DFT results

Within transition-state theory with Eckart tunneling on CCSD(T)//ωB97X-D3(BJ), the gas-phase reaction HfCl4 + cyclo[NHSiH2NHSiH2] → Hf(NHSiH2NHSiH2Cl)Cl3 (second reactant: a molecular model of a silazane ring of two Si; surface modeled: silicon nitride) (remark: not checked against measurements; a structure keeps a stray imaginary mode; overstated, as the saddle lies below the reactants; its basis overbinds saddles with such heavy atoms, so the barrier is probably too low) is found to have a log10 of the rate constant in cm³ molecule⁻¹ s⁻¹ (100 °C, high-pressure limit) of -12.4, a log10 of the rate constant in cm³ molecule⁻¹ s⁻¹ (200 °C, high-pressure limit) of -13.0, a log10 of the rate constant in cm³ molecule⁻¹ s⁻¹ (300 °C, high-pressure limit) of -13.3 and a log10 of the rate constant in cm³ molecule⁻¹ s⁻¹ (400 °C, high-pressure limit) of -13.5. Within transition-state theory with Eckart tunneling on ωB97M-V//ωB97X-D3(BJ), the gas-phase reaction HfCp2Cl2 + cyclo[NHSiH2NHSiH2] → Hf(NHSiH2NHSiH2(cyclo[CHCHCHCHCH]))CpCl2 (second reactant: a molecular model of a silazane ring of two Si; surface modeled: silicon nitride) (remark: not checked against measurements; a structure keeps a stray imaginary mode) is found to have a log10 of the rate constant in cm³ molecule⁻¹ s⁻¹ (100 °C, high-pressure limit) of -30.2, a log10 of the rate constant in cm³ molecule⁻¹ s⁻¹ (200 °C, high-pressure limit) of -27.2, a log10 of the rate constant in cm³ molecule⁻¹ s⁻¹ (300 °C, high-pressure limit) of -25.3 and a log10 of the rate constant in cm³ molecule⁻¹ s⁻¹ (400 °C, high-pressure limit) of -23.9. Within transition-state theory with Eckart tunneling on PW6B95-D3(BJ)//ωB97X-D3(BJ), the gas-phase abstraction Pt(CH3)3Cp + H → Pt(CH2)(CH3)2Cp + H2 (remark: not checked against measurements) is found to have a log10 of the rate constant in cm³ molecule⁻¹ s⁻¹ (100 °C, high-pressure limit) of -14.1, a log10 of the rate constant in cm³ molecule⁻¹ s⁻¹ (200 °C, high-pressure limit) of -13.5, a log10 of the rate constant in cm³ molecule⁻¹ s⁻¹ (300 °C, high-pressure limit) of -13.1 and a log10 of the rate constant in cm³ molecule⁻¹ s⁻¹ (400 °C, high-pressure limit) of -12.8. Within transition-state theory with Eckart tunneling on PBE0-D3(BJ)//ωB97X-D3(BJ), the gas-phase protolysis Pt(CH3)2(cod) + HI → Pt(CH3)(cod)I + CH4 (cod: 1,5-cyclooctadiene) (remark: the same calculation in ωB97M-V missed its lab check on rates) is found to have a log10 of the rate constant in cm³ molecule⁻¹ s⁻¹ (100 °C, high-pressure limit) of -15.1, a log10 of the rate constant in cm³ molecule⁻¹ s⁻¹ (200 °C, high-pressure limit) of -14.9, a log10 of the rate constant in cm³ molecule⁻¹ s⁻¹ (300 °C, high-pressure limit) of -14.7 and a log10 of the rate constant in cm³ molecule⁻¹ s⁻¹ (400 °C, high-pressure limit) of -14.6. Within transition-state theory with Eckart tunneling on PW6B95-D3(BJ)//ωB97X-D3(BJ), the gas-phase silylation BBr3 + SiH4 → BBr2SiH3 + HBr (remark: not checked against measurements) is found to have a log10 of the rate constant in cm³ molecule⁻¹ s⁻¹ (100 °C, high-pressure limit) of -33.2, a log10 of the rate constant in cm³ molecule⁻¹ s⁻¹ (200 °C, high-pressure limit) of -28.8, a log10 of the rate constant in cm³ molecule⁻¹ s⁻¹ (300 °C, high-pressure limit) of -25.9 and a log10 of the rate constant in cm³ molecule⁻¹ s⁻¹ (400 °C, high-pressure limit) of -23.9. gas-phase ligand exchange between Si(CH3)4 and Si2H6 to form SiH(CH3)3 and CH3SiH2SiH3 was studied in transition-state theory with Eckart tunneling on ωB97M-V//ωB97X-D3(BJ) (remark: not checked against measurements), where its log10 of the rate constant in cm³ molecule⁻¹ s⁻¹ (100 °C, high-pressure limit) equals -55.7, its log10 of the rate constant in cm³ molecule⁻¹ s⁻¹ (200 °C, high-pressure limit) equals -46.9, its log10 of the rate constant in cm³ molecule⁻¹ s⁻¹ (300 °C, high-pressure limit) equals -41.2 and its log10 of the rate constant in cm³ molecule⁻¹ s⁻¹ (400 °C, high-pressure limit) equals -37.2. Within transition-state theory with Eckart tunneling on r2SCAN-D4//ωB97X-D3(BJ), the gas-phase oxidative addition of CH3CH2I to RhCl(CO)2 to form Rh(C2H5)ClI(CO)2 (remark: the same calculation in ωB97M-V missed its lab check on rates; may be far slower at low pressure; backside and radical paths weren't searched) is found to have a log10 of the rate constant in cm³ molecule⁻¹ s⁻¹ (100 °C, high-pressure limit) of -14.3, a log10 of the rate constant in cm³ molecule⁻¹ s⁻¹ (200 °C, high-pressure limit) of -14.5, a log10 of the rate constant in cm³ molecule⁻¹ s⁻¹ (300 °C, high-pressure limit) of -14.6 and a log10 of the rate constant in cm³ molecule⁻¹ s⁻¹ (400 °C, high-pressure limit) of -14.7. gas-phase ligand exchange between Co(CH2CHCH2)(CO)3 and SiH2Cl2 to form CoH(CO)3 and SiHCl2CH2CHCH2 was studied in transition-state theory with Eckart tunneling on PW6B95-D3(BJ)//ωB97X-D3(BJ) (remark: not checked against measurements; part of the path wasn't followed, so the barrier may be higher), where its log10 of the rate constant in cm³ molecule⁻¹ s⁻¹ (100 °C, high-pressure limit) equals -30.0, its log10 of the rate constant in cm³ molecule⁻¹ s⁻¹ (200 °C, high-pressure limit) equals -26.8, its log10 of the rate constant in cm³ molecule⁻¹ s⁻¹ (300 °C, high-pressure limit) equals -24.8 and its log10 of the rate constant in cm³ molecule⁻¹ s⁻¹ (400 °C, high-pressure limit) equals -23.3. the gas-phase oxidative addition of HCl to RhCl(PF3)2 to form RhHCl2(PF3)2 was studied in transition-state theory with Eckart tunneling on PBE0-D3(BJ)//ωB97X-D3(BJ) (remark: the same calculation in ωB97M-V missed its lab check on rates; overstated, as the saddle lies below the reactants; may be far slower at low pressure), where its log10 of the rate constant in cm³ molecule⁻¹ s⁻¹ (100 °C, high-pressure limit) equals -10.9, its log10 of the rate constant in cm³ molecule⁻¹ s⁻¹ (200 °C, high-pressure limit) equals -11.3, its log10 of the rate constant in cm³ molecule⁻¹ s⁻¹ (300 °C, high-pressure limit) equals -11.6 and its log10 of the rate constant in cm³ molecule⁻¹ s⁻¹ (400 °C, high-pressure limit) equals -11.8. Within transition-state theory with Eckart tunneling on CCSD(T)//ωB97X-D3(BJ), the gas-phase reaction H2O + cyclo[OSiH2OSiH2] → HOSiH2OSiH2OH (second reactant: a molecular model of a siloxane ring of two Si; surface modeled: silica) (remark: not checked against measurements) is found to have a log10 of the rate constant in cm³ molecule⁻¹ s⁻¹ (100 °C, high-pressure limit) of -20.3, a log10 of the rate constant in cm³ molecule⁻¹ s⁻¹ (200 °C, high-pressure limit) of -18.8, a log10 of the rate constant in cm³ molecule⁻¹ s⁻¹ (300 °C, high-pressure limit) of -17.7 and a log10 of the rate constant in cm³ molecule⁻¹ s⁻¹ (400 °C, high-pressure limit) of -16.9. the gas-phase reaction HfCl4 + C6H5OH → Hf(OC6H5)Cl3 + HCl (second reactant: a molecular model of a phenolic hydroxyl; surface modeled: an oxidised carbon mask, or a resist) was studied in transition-state theory with Eckart tunneling on ωB97M-V//ωB97X-D3(BJ) (remark: not checked against measurements), where its log10 of the rate constant in cm³ molecule⁻¹ s⁻¹ (100 °C, high-pressure limit) equals -15.5, its log10 of the rate constant in cm³ molecule⁻¹ s⁻¹ (200 °C, high-pressure limit) equals -15.3, its log10 of the rate constant in cm³ molecule⁻¹ s⁻¹ (300 °C, high-pressure limit) equals -15.1 and its log10 of the rate constant in cm³ molecule⁻¹ s⁻¹ (400 °C, high-pressure limit) equals -15.0. the gas-phase oxidative addition of SiH4 to RhCl3 to form RhH(SiH3)Cl3 was studied in transition-state theory with Eckart tunneling on PBE0-D3(BJ)//ωB97X-D3(BJ) (remark: the same calculation in ωB97M-V missed its lab check on rates; a ground state's spin is unsure; overstated, as the saddle lies below the reactants; may be far slower at low pressure), where its log10 of the rate constant in cm³ molecule⁻¹ s⁻¹ (100 °C, high-pressure limit) equals -9.4, its log10 of the rate constant in cm³ molecule⁻¹ s⁻¹ (200 °C, high-pressure limit) equals -9.3, its log10 of the rate constant in cm³ molecule⁻¹ s⁻¹ (300 °C, high-pressure limit) equals -9.5 and its log10 of the rate constant in cm³ molecule⁻¹ s⁻¹ (400 °C, high-pressure limit) equals -9.7. Within transition-state theory with Eckart tunneling on CCSD(T)//ωB97X-D3(BJ), gas-phase ligand exchange between SnCl4 and SiH2I2 to form SnCl3I and SiH2ClI (remark: not checked against measurements; its basis overbinds saddles with such heavy atoms, so the barrier is probably too low) is found to have a log10 of the rate constant in cm³ molecule⁻¹ s⁻¹ (100 °C, high-pressure limit) of -29.3, a log10 of the rate constant in cm³ molecule⁻¹ s⁻¹ (200 °C, high-pressure limit) of -26.3, a log10 of the rate constant in cm³ molecule⁻¹ s⁻¹ (300 °C, high-pressure limit) of -24.3 and a log10 of the rate constant in cm³ molecule⁻¹ s⁻¹ (400 °C, high-pressure limit) of -22.8. Within transition-state theory with Eckart tunneling on r2SCAN-D4//ωB97X-D3(BJ), the gas-phase reaction RuO4 + Si(OOH)(OSiH3)3 → RuO3(OOSi(OSiH3)3)(OH) (second reactant: a molecular model of a hydroperoxide; surface modeled: silica) (remark: not checked against measurements) is found to have a log10 of the rate constant in cm³ molecule⁻¹ s⁻¹ (100 °C, high-pressure limit) of -24.6, a log10 of the rate constant in cm³ molecule⁻¹ s⁻¹ (200 °C, high-pressure limit) of -22.8, a log10 of the rate constant in cm³ molecule⁻¹ s⁻¹ (300 °C, high-pressure limit) of -21.5 and a log10 of the rate constant in cm³ molecule⁻¹ s⁻¹ (400 °C, high-pressure limit) of -20.6. the gas-phase reaction of WCl6 with (CH3)2NNH2 to form W(CH3N(CH3)NH)Cl5 by proton transfer and HCl elimination was studied in transition-state theory with Eckart tunneling on r2SCAN-D4//ωB97X-D3(BJ) (remark: the same calculation in ωB97M-V missed its lab check on rates), where its log10 of the rate constant in cm³ molecule⁻¹ s⁻¹ (100 °C, high-pressure limit) equals -26.0, its log10 of the rate constant in cm³ molecule⁻¹ s⁻¹ (200 °C, high-pressure limit) equals -23.8, its log10 of the rate constant in cm³ molecule⁻¹ s⁻¹ (300 °C, high-pressure limit) equals -22.3 and its log10 of the rate constant in cm³ molecule⁻¹ s⁻¹ (400 °C, high-pressure limit) equals -21.3. Within transition-state theory with Eckart tunneling on r2SCAN-D4//ωB97X-D3(BJ), the gas-phase ligand exchange Rh(C2H4)2(acac) + AlH3 → RhH(C2H4)2 + AlH2(acac) (acac: acetylacetonate) (remark: not checked against measurements; in ωB97M-V at 300 °C it's limited by collisions, so only an upper bound; overstated, as the saddle lies below the reactants) is found to have a log10 of the rate constant in cm³ molecule⁻¹ s⁻¹ (100 °C, high-pressure limit) of -9.4, a log10 of the rate constant in cm³ molecule⁻¹ s⁻¹ (200 °C, high-pressure limit) of -9.3, a log10 of the rate constant in cm³ molecule⁻¹ s⁻¹ (300 °C, high-pressure limit) of -9.3 and a log10 of the rate constant in cm³ molecule⁻¹ s⁻¹ (400 °C, high-pressure limit) of -9.2. the gas-phase protolysis Ir(MeCp)(chd) + HCl → Ir(chd)Cl + MeCpH (MeCpH: 1-methylcyclopentadiene, chd: 1,3-cyclohexadiene) was studied in transition-state theory with Eckart tunneling on ωB97M-V//ωB97X-D3(BJ) (remark: this method missed its lab check on rates), where its log10 of the rate constant in cm³ molecule⁻¹ s⁻¹ (100 °C, high-pressure limit) equals -30.6, its log10 of the rate constant in cm³ molecule⁻¹ s⁻¹ (200 °C, high-pressure limit) equals -27.0, its log10 of the rate constant in cm³ molecule⁻¹ s⁻¹ (300 °C, high-pressure limit) equals -24.6 and its log10 of the rate constant in cm³ molecule⁻¹ s⁻¹ (400 °C, high-pressure limit) equals -22.9. Within transition-state theory with Eckart tunneling on r2SCAN-D4//ωB97X-D3(BJ), MoOCl3 + CO → MoCl3 + CO2 (O transfer, gas phase) (remark: the same calculation in ωB97M-V missed its lab check on rates; needs a change of spin, so may be far slower) is found to have a log10 of the rate constant in cm³ molecule⁻¹ s⁻¹ (100 °C, doublet path, high-pressure limit) of -28.1, a log10 of the rate constant in cm³ molecule⁻¹ s⁻¹ (200 °C, doublet path, high-pressure limit) of -25.2, a log10 of the rate constant in cm³ molecule⁻¹ s⁻¹ (300 °C, doublet path, high-pressure limit) of -23.3 and a log10 of the rate constant in cm³ molecule⁻¹ s⁻¹ (400 °C, doublet path, high-pressure limit) of -21.9. Within transition-state theory with Eckart tunneling on ωB97M-V//ωB97X-D3(BJ), the reaction ZnCl2(g) + Si2H6(g) → Zn(SiH3)Cl(g) + SiH3Cl(g) (remark: not checked against measurements) is found to have a log10 of the rate constant in cm³ molecule⁻¹ s⁻¹ (100 °C, high-pressure limit) of -29.9, a log10 of the rate constant in cm³ molecule⁻¹ s⁻¹ (200 °C, high-pressure limit) of -26.4, a log10 of the rate constant in cm³ molecule⁻¹ s⁻¹ (300 °C, high-pressure limit) of -24.0 and a log10 of the rate constant in cm³ molecule⁻¹ s⁻¹ (400 °C, high-pressure limit) of -22.3. Within transition-state theory with Eckart tunneling on ωB97M-V//ωB97X-D3(BJ), gas-phase ligand exchange between TaCl5 and SiH2I2 to form TaCl4I and SiH2ClI (remark: not checked against measurements) is found to have a log10 of the rate constant in cm³ molecule⁻¹ s⁻¹ (100 °C, high-pressure limit) of -25.1, a log10 of the rate constant in cm³ molecule⁻¹ s⁻¹ (200 °C, high-pressure limit) of -23.1, a log10 of the rate constant in cm³ molecule⁻¹ s⁻¹ (300 °C, high-pressure limit) of -21.7 and a log10 of the rate constant in cm³ molecule⁻¹ s⁻¹ (400 °C, high-pressure limit) of -20.7. the protolytic elimination of CH3CHCH2 from Ir(CH2CHCH2)(CO)3 + HCOOH to form Ir(HCOO)(CO)3 in the gas phase was studied in transition-state theory with Eckart tunneling on PBE0-D3(BJ)//ωB97X-D3(BJ) (remark: the same calculation in ωB97M-V missed its lab check on rates), where its log10 of the rate constant in cm³ molecule⁻¹ s⁻¹ (100 °C, high-pressure limit) equals -27.4, its log10 of the rate constant in cm³ molecule⁻¹ s⁻¹ (200 °C, high-pressure limit) equals -24.7, its log10 of the rate constant in cm³ molecule⁻¹ s⁻¹ (300 °C, high-pressure limit) equals -22.9 and its log10 of the rate constant in cm³ molecule⁻¹ s⁻¹ (400 °C, high-pressure limit) equals -21.6.